Simulation summary

## a-InGaZnO₄, O atom (bonded to 1 In, 1 Ga and 2 Zn at 1.92 to 2.13 Å), undefected host, quenched structure no. 7
DFT (r2SCAN) results
remark: such values missed their lab check; a learned potential made the glass
quadrupole coupling C_Q of ¹⁷O: 1.77 MHz
field-gradient asymmetry η: 0.67

## amorphous SiO2 with 4.1 OH per nm², carrying the product of O-H* + Ru(EtCp)(dmpd) → O-Ru(EtCp)* + Hdmpd, reaction Ru(EtCp)* + H2 → RuH* + EtCpH, simulation cell cross-section 1.45 nm²
ωB97M-V//r2SCAN+rVV10 results
remark: not checked against measurements; a structure isn't fully relaxed; one patch of a glass that a learned potential made; the precursor's own reaction is doubtful; the reference surface isn't in its lowest form; the reference surface relaxed to a lower form; the slab has a lower form
reaction energy (from the separated reactants to the separated products): 3.51 eV
desorption energy of the gaseous product: 3.35 eV

## the reaction C2H6* → C2H5* + H* on Mo(321)
optB88-vdW//rev-vdW-DF2 results
remark: the same calculation in rev-vdW-DF2 missed its lab check
activation barrier from the adsorbed reactant: 0.59 eV
energy of the transition state relative to the gas-phase reactant: 0.19 eV

## RuAl (ruthenium monoaluminide) (space group Pm3̄m), 0.2 at% Al above stoichiometry
r2SCAN + transition-state theory with r2SCAN vibrations results
remark: this method missed its lab check on diffusion in compounds; uses lower magnetic states in which it wasn't relaxed; a lower path may exist
Arrhenius activation energy at 300 °C of the net-transport (not tracer) diffusivity of Ru: 3.12 eV
log10 of the net-transport (not tracer) diffusivity of Ru in cm²/s at 100 °C: -45.2
log10 of the net-transport (not tracer) diffusivity of Ru in cm²/s at 300 °C: -30.5
log10 of the net-transport (not tracer) diffusivity of Ru in cm²/s at 400 °C: -26.4
prefactor of the net-transport (not tracer) diffusivity of Ru: 0.0008 cm²/s
activation volume of the net-transport (not tracer) diffusivity of Ru: 1.01 atomic volumes

## clean ruthenium (0001) surface, reaction Ru(EtCp)(NC4H4) → Ru(EtCp)* + NC4H4* (Ru(EtCp)(NC4H4) = (ethylcyclopentadienyl)(pyrrolyl)ruthenium) at a full inhibitor layer of bis(dimethylamino)dimethylsilane (bound by SiMe2(NMe2)2 → SiC6H17N2* + ½ H2; 1.9 per nm²), less one molecule per cell,, 1.57 nm² slab cell, gas phase at 10 Pa
transition-state theory on rev-vdW-DF2//r2SCAN+rVV10 results
remark: not checked against measurements; an unconfirmed saddle; with estimated vibrations
Arrhenius activation energy of the reaction from the adsorbed state (250 °C): 1.34 eV
log10 of the rate constant of the reaction from the adsorbed state in s⁻¹ (250 °C): 0.2
log10 of the reverse rate constant in s⁻¹ (250 °C): -8.9
log10 of the reaction probability per collision (250 °C): -5.1

## baddeleyite-type hafnium dioxide, W incorporated on the Hf sublattice next to a missing Hf atom, ground-state configuration in each charge state
DFT (r2SCAN) results
remark: not checked against measurements
lowest principal value of the elastic dipole (positive if it expands the crystal) (charge -2, Fermi level at the valence band top): -5.0 eV
middle principal value of the elastic dipole (positive if it expands the crystal) (charge -2, Fermi level at the valence band top): -3.3 eV
highest principal value of the elastic dipole (positive if it expands the crystal) (charge -2, Fermi level at the valence band top): 7.6 eV